the reaction MoCl₅(g) + 5/3 NH₃(g) → Mo(s) + 5/6 N₂(g) + 5 HCl(g) was studied in CCSD(T) with measured sublimation enthalpies, where its enthalpy change of the reaction at 298 K equals -0.19 eV.

the reaction Rh(C2H4)2(acac)(g) + 14 HCOOH(g) → Rh(s) + 23 CO(g) + 29/2 H2(g) + 7 H2O(g) (acac: acetylacetonate) was studied in CCSD(T) with measured sublimation enthalpies, where its enthalpy change of the reaction at 298 K equals 12.96 eV.

the reaction Ir(CH2CHCHCH2)Cp(g) + 121/12 O2(g) → Ir(s) + 9 CO2(g) + 10/3 H2(g) + 13/6 H2O(g) was studied in CCSD(T) with measured sublimation enthalpies, where its enthalpy change of the reaction at 298 K equals -44.99 eV.

the reaction Ru(PhEt)(chd)(g) + 5/2 CH3OH(g) → Ru(s) + 7 C2H4(g) + 5/2 CO(g) (PhEt: ethylbenzene, chd: 1,3-cyclohexadiene) was studied in CCSD(T) with measured sublimation enthalpies, where its enthalpy change of the reaction at 298 K equals 4.11 eV.

the reaction Co(CO)3(NO)(g) + 2/3 Si3H8(g) → CoSi2(s) + 3 CO(g) + 8/3 H2(g) + NO(g) was studied in ωB97M-V with measured sublimation enthalpies and rev-vdW-DF2's formation energy of the solid (remark: this method missed its lab check), where its enthalpy change of the reaction at 298 K equals -1.43 eV.